DFT results

hybrid DFT (HSE06) predicts that the N_O–Hf_Zr complex in monoclinic zirconium(IV) oxide (space group P21/c) has a metastable (0/+1) defect level above the top of the valence band of 1.74 eV, a metastable (0/+1) defect level below the bottom of the conduction band of 3.46 eV, a metastable (-1/0) defect level above the top of the valence band of 1.53 eV and a metastable (-1/0) defect level below the bottom of the conduction band of 3.68 eV.
hybrid DFT (HSE06) gives the H_i defect in Y2(CN2)3 (yttrium cyanamide) (space group R-3c) a (-1/+1) defect level above the top of the valence band of 3.07 eV and a (-1/+1) defect level below the bottom of the conduction band of 2.15 eV.
r2SCAN+U gives a weberite-type Na2NiCrF7(011) slab (top layer F (out of 3 F), then F and, on the other side, top layer 2 F (out of 3 F), then F) a mean surface excess energy per unit area of 0.60 J m-2, an energy of occupied surface states above the valence band maximum of 1.07 eV, a surface LUMO depth below the bulk conduction band minimum of 0.20 eV and a mean direction-averaged surface stress (tensile positive) of 0.8 N/m.
DFT (r2SCAN) gives Ti3Se4 (space group P63/m) a total magnetic moment per atom of 0.01 μB per atom.